DFT results

Crystal & Space group & System & Theory & Remark & Energy relative to the P3m1 ordering with 20% unlike pairs [meV per atom] \\
\hline
trigonal Al$_{2}$GaScN$_{4}$ & P3m1 & ordering with P3m1 symmetry, 40% of pairs unlike & LDA & doubtful: it includes the strain energy of another functional's geometry & 2.030 \\